DFT results

| compound | space group | case | functional | remark | highest phonon wavenumber at q = 0 (without LO–TO splitting) [cm^-1] |
|---|---|---|---|---|---|
| C2F6S | #11 | under 4 GPa pressure | r²SCAN+D3(BJ) | without LO-TO splitting | 1864 |
| Al2PAs | #166 | - | HSE06 hybrid DFT | without LO-TO splitting | 369 |
| NaScAg2Cl6 | R3 | - | PET-OMAD-S (machine-learned potential) | without LO-TO splitting | 284 |
| Al6Cu2YLa | #38 | - | DFT (PBEsol) | without LO-TO splitting | 368 |
| GaNiSrBa | #160 | under 2 GPa pressure | HSE06 hybrid DFT | without LO-TO splitting | 188 |
| Al2InAs3 | #44 | - | PET-OMAD-S (machine-learned potential) | without LO-TO splitting | 345 |
| HgCa2NSb | #123 | - | DFT (PBEsol) | without LO-TO splitting | 414 |
| chalcopyrite ZnGeSb2 | - | -1.5% (001) biaxial strain | r2SCAN meta-GGA | without LO-TO splitting | 231 |
| AlIn4N5 | #119 | - | DFT (PBEsol) | without LO-TO splitting | 636 |
| SnZnS3 | #148 | - | r²SCAN+D3(BJ) | without LO-TO splitting | 366 |
| InZnF6 | #148 | strained +5.4% in shear between [0001] and [1-100] | r2SCAN meta-GGA | without LO-TO splitting | 549 |
| Rb3TeF | #221 | +3% (001) biaxial strain | PET-OMAD-S (machine-learned potential) | without LO-TO splitting | 201 |
| Zn2CdS2Se | #21 | - | DFT (PBEsol) | without LO-TO splitting | 311 |
| ZrTlLiF6 | #149 | -3% (0001) biaxial strain | DFT (PBEsol) | without LO-TO splitting | 573 |
| GaAg8 | #139 | - | r2SCAN meta-GGA | without LO-TO splitting | 147 |
| GaTaHfC | #164 | +1% (11-20) biaxial strain | PET-MAD-S 1.6 (machine-learned potential) | without LO-TO splitting | 601 |